Calculated properties

compound & space group & case & functional & metastable transition level above valence band (0/-1) [eV] & metastable transition level above valence band (-1/-2) [eV] \\
\hline
monoclinic hafnium dioxide & P2$_{1}$/c & substitutional N on the O site next to substitutional Y on the Hf site & r2SCAN & 1.11 & 1.31 \\